Within DFT (PBEsol), monoclinic Cu4In3ScO8 in C2/m, no. 12 (remark: doubtful) is found to have a directionally averaged hole effective mass (harmonic mean) of 3.468 m0.
Within DFT (PBEsol), bcc sodium is found to have a B0 of 8 GPa. In experiments on it, the bulk modulus is 6.4 GPa (298 K).